DFT results

rev-vdW-DF2 gives the B27-TiB(001) surface (4.5 Å slab) a computed bandgap of 0.00 eV. Experiment gives bulk TiB (Pnma) a band gap of 0 eV (a metal, no gap).
r2SCAN+D4 predicts that the ordered In0.5Ga0.5Sb(11-20) surface (P3m1) (4.5 Å slab) (remark: doubtful: it includes the strain energy of another functional's geometry) has an E_surf of 0.43 J/m2.
PBEsol predicts that neutral V_{P} (site 4 of 5) in ordered In0.2Ga0.8P (Cm) (30-atom host supercell) has a mean outward displacement of first-shell atoms from the defect site of -0.207 Å and a maximum atomic displacement in the host lattice of 0.328 Å.
PBEsol predicts that Mg2ZnHgSeTe3 (Pm) has a polycrystalline shear modulus in the Voigt-Reuss-Hill approximation of 14.43 GPa, a polycrystalline Young's modulus (Hill) of 38.81 GPa, a maximum zone-centre vibrational frequency of the computational cell of 290.8 1/cm and a formation energy referenced to the Pm phases of Mg2Hg2SeTe3 and Mg2Zn2SeTe3 of 5.904 meV atom⁻¹.
PBE gives a (100) slab of NiGe (~8 Å thick, outermost Ge replaced by Al) a mean NN distance of 2.363 Å, a height difference Δz between the highest and lowest atoms of 6.994 Å and a distance from a substituted site to the nearest host atom in the film of 2.379 Å.
PBE predicts that the TaVO5(010) surface (P2_1/m) (5.6 Å slab) has an IP of 6.91 eV.
PBE predicts that a sheet of PtS2 (P-3m1) (3 layers) has an EA of 4.83 eV.
PBE predicts that neutral Ga_{As} in GaAs (32-atom host supercell) (remark: doubtful: the moment doesn't fit the electron count, so bands are partly filled on this k-mesh) has a net magnetic moment of the simulation cell (spin only) of 0.889 Bohr magnetons and a maximum local spin moment of 0.223 Bohr magnetons.
PBEsol predicts that the NiCoO2(11-20) surface (R-3m) (5.6 Å slab) has a work function of 4.61 eV.
PBEsol predicts that the hcp Sr(10-10) surface (7.2 Å slab) (remark: doubtful) has a near-Fermi-level density of states (DOS, window half-width ≈ 0.2 eV) of 1.528 states/eV per atom.
PBE gives the VFe(110) surface (Pm-3m) (12.2 Å slab) (remark: doubtful) a net spin moment of 0.23 μ_B/atom.
PET-OMAD-S (machine-learned potential) predicts that Ge2HfSi3N8 (Pm) has a K_0 of 163 GPa.
RPBE predicts that the (11-20) surface of Pb2SnSe3 (P-3m1) (10.7 Å film) has a work function of 4.08 eV.
PBEsol predicts that the tetragonal MgF2(110) surface (6.5 Å slab) has an EA of 3.12 eV.
PBEsol predicts that neutral V_{Ba} in Ba2ZrTiO6 (Fm-3m) (40-atom cell, chemical potentials of the pure elements) has a ΔE_f of 8.83 eV.
LDA predicts that a 2D slab of BiBr3 (C2/m) (layer number N = 1) has an electron effective mass of 0.55 m_0.